First-principles data

Sr2MgPt2 in Immm was studied in DFT (r2SCAN), where its worst-axis ρ0λ equals 24.9 ×10⁻¹⁶ Ω m².
orthorhombic Nb-Pt-Au compound Nb12PtAu3 in Pmmm was studied in DFT (r2SCAN), where its Bader volume averaged over Nb sites equals 15.9 Å^3, its Bader volume averaged over Pt sites equals 23.2 Å^3 and its Bader volume averaged over Au sites equals 22.7 Å^3.